First-principles data

Within rev-vdW-DF2, Cd5ZnSeS3Te2 [Cm] (remark: doubtful: the gap is so narrow that the bands may be inverted) is found to have a hole eff. mass (directional harmonic avg.) of 0.157 m_0.